ordered Hf0.75Zr0.25O2 in I-42m by crystal optics for second-harmonic generation (r2SCAN's bands, shifted to HSE06's gap) => shortest phase-matching SHG output wavelength 295 nm, birefringence (λ = 1064 nm) 0.103, walk-off angle along the optimal phase-matching direction at 1064 nm 2.8 deg